Computed values

crystal  symmetry  system  functional  remark  E$_{form}$ [eV]
Ga6P5Sb  P3m1  neutral Ga-on-P antisite (site 1 of 5), 48-atom cell, from the pure elements  WC  doubtful: it includes the strain energy of another functional's geometry  1.39
Sc$_2$GeSe$_4$  R3m  neutral Se-site vacancy (site 4 of 4), pure-element reservoirs, 28-atom supercell  HSE06+D3(BJ)  doubtful: it includes the strain energy of another functional's geometry  4.36
Ti$_3$Hf$_2$C$_2$N$_3$  Imm2  neutral C-site vacancy (next to 2 Hf and 4 Ti), pure-element reservoirs, 50-atom supercell  GGA-PBEsol  -  1.10
Mg$_2$Pd$_3$As$_2$  C2/m  neutral antisite Pd on the Mg sublattice, pure-element reservoirs, 28-atom supercell  GGA-PBEsol  -  0.79
Ba2IrO4  I4/mmm  neutral O vacancy (next to 1 Ir), 35-atom cell, from the pure elements  vdW-DF-cx  doubtful: it includes the strain energy of another functional's geometry  4.16
In6GaAlN8  Pm  neutral N vacancy (site 6 of 8), 32-atom cell, from the pure elements  GGA-PBEsol  -  1.41
Ta$_2$V$_3$Mo  R$\bar{3}$m  neutral antisite Ta on the vanadium sublattice, pure-element reservoirs, 24-atom supercell  r²SCAN  -  0.54
SrMgCu$_2$Si$_2$  P$\bar{3}$m1  neutral H interstitial defect, pure-element reservoirs, 24-atom supercell  r²SCAN  -  -0.32